Simulation summary

| crystal | symmetry | case | method | remark | result |
|---|---|---|---|---|---|
| Au3RhHf2 | P4mm | +0.5% strain applied along the [110] axis | SevenNet-0 (machine-learned potential) | - | lowest optical phonon frequency at Γ (imaginary shown as negative) 46.57 cm⁻¹ |
| Hf3V2In | Cmmm | - | r2SCAN+rVV10 | - | electronic density of states near the Fermi level (within about 0.2 eV) 0.499 states/eV per atom; spin polarisation near the Fermi level -67.32 %; largest single-site spin moment (m_max) 2.240 μB |
| Mg2CdHg2Te5 | R3m | - | PET-MAD-S 1.6 (machine-learned potential) | - | Hill-averaged shear modulus G_H 11.79 GPa; E_Hill 32.02 GPa; elastic modulus C11 54.50 GPa; elastic modulus C12 32.00 GPa; elastic modulus C13 25.24 GPa; elastic modulus C33 62.62 GPa |
| Zn4CdMgS6 | Pmm2 | - | r²SCAN | - | reciprocal of the direction-averaged inverse hole effective mass 0.524 mₑ |
| AlInZn | P4/nmm | - | PET-OMAD-S (machine-learned potential) | - | elastic modulus C44 22.23 GPa; Poisson's ratio from the Hill-averaged bulk and shear moduli 0.328; polycrystalline longitudinal elastic wave velocity v_l 3.873 km s⁻¹; transverse sound velocity v_t of the polycrystalline aggregate 1.958 km s⁻¹; Debye characteristic temperature from elastic data 245.1 K |
| Ti2Ge | P4/nmm | - | MACE-MPA-0 (machine-learned potential) | - | total energy with respect to the P-62m structure 7.62 meV atom⁻¹ |
| Ba2O | P4/nmm | - | WC | - | electronic density of states near the Fermi level (within about 0.2 eV) 0.683 states/eV per atom |
| ZnAg3La4 | P4/mmm | under 8 GPa | PET-OMAD-S (machine-learned potential) | doubtful: it relaxed to a cell whose proportions differ from the given one's by over 8%; without LO-TO splitting | highest-frequency Γ mode without LO–TO splitting 153 cm⁻¹ |